compound & symmetry & theory & bulk modulus B [GPa] \\
\hline
Ga2InAgSc4 & R-3m & r2SCAN & 82 \\
HIO3 & P212121 & r2SCAN+rVV10 & 29 \\
CaMnSi & P4/nmm & r2SCAN & 58 \\
PtIrRuTi & Pmmm & r2SCAN & 287 \\
La2SF4 & P4_2/mnm & r2SCAN & 101 \\
Ag2SmSi2 & I4/mmm & r2SCAN & 105 \\
C7H8ClN3O4 & Cc & r2SCAN+rVV10 & 15 \\
Bi4Au3CaBa2 & P-4m2 & r2SCAN+rVV10 & 53 \\